r2SCAN on r2SCAN+rVV10 geometries gives one Ar atom in Al2SiO5 in the amorphous state (remark: not checked against measurements; a learned potential made the glass; in some cells counted from a lower form of the glass) an energy barrier for diffusion along the easiest path through the glass (highest point minus lowest-energy site, median of 5 supercells) of 3.16 eV.